{"formula": "MnPtSeO6", "sg": "P-31c", "xc": "r²SCAN+U", "bulk modulus [GPa]": 144}
{"formula": "BiZrRuO6", "sg": "P312", "case": "temperature: 300", "xc": "Boltzmann equation in PBEsol", "remark": "without scattering by spins", "mean lattice thermal conductivity at 300 K by the Boltzmann equation in PBEsol [W/(m K)]": 3.02, "lattice thermal conductivity in its worst direction at 300 K by the Boltzmann equation in PBEsol [W/(m K)]": 2.84, "ratio of the best direction's lattice thermal conductivity to the worst's at 300 K by the Boltzmann equation in PBEsol": 1.10}
{"formula": "NaLiGeF6", "sg": "P312", "xc": "r²SCAN+rVV10", "bulk modulus [GPa]": 44}
{"formula": "SrMgCl4", "sg": "I41/a", "xc": "r2SCAN", "volume [Å³/atom]": 26.1}
{"formula": "Hg4TeSe2S(102) slab", "sg": "I-42m", "xc": "r²SCAN+rVV10", "surface energy [J/m2]": 0.30}
{"formula": "orthorhombic barium silicide", "xc": "PBEsol, with HSE06's band energies", "valley factor of the electrons": 2.1}
{"formula": "Th3Cd2C", "sg": "P4132", "xc": "r2SCAN", "computed band gap [eV]": 0.00}
{"formula": "LaSb3S6", "sg": "P21/m", "xc": "strained cells' stresses (r²SCAN+rVV10)", "longitudinal modulus, as AMSET was given it [GPa]": 57}
{"formula": "Y2CuS", "sg": "Cmcm", "xc": "linear response in r²SCAN", "electron-phonon coupling λ": 0.35}
{"formula": "La2Ni3Ga", "sg": "R-3m", "xc": "r²SCAN, with independent particles", "film's extinction coefficient k at 193 nm": 1.78, "film's refractive index n at 193 nm": 1.10, "thickness for an optical density of 3 at 193 nm [nm]": 63}
{"formula": "Ca3CoNb2O9", "sg": "P21/c", "xc": "r2SCAN", "shear modulus [GPa]": 76, "Young's modulus [GPa]": 197}
{"formula": "delafossite CuTaN2", "sg": "R-3m", "xc": "r2SCAN", "static dielectric constant": 140.4}
{"formula": "Zn4BeS5", "sg": "I-4", "xc": "r²SCAN, static, by perturbation theory", "powder-averaged static d [pm/V]": 6.90, "largest static d for like polarisations [pm/V]": 9.42}
{"formula": "Nb3Fe20B6(110) slab", "sg": "Fm-3m", "xc": "r2SCAN", "surface energy [J/m2]": 2.69}
{"formula": "MgV3O7", "sg": "Pnma", "xc": "r²SCAN+U", "shear modulus [GPa]": 40, "Young's modulus [GPa]": 104}
{"formula": "InGa2Te3(40-1) slab", "sg": "C2/m", "xc": "r²SCAN+rVV10", "surface energy [J/m2]": 0.24}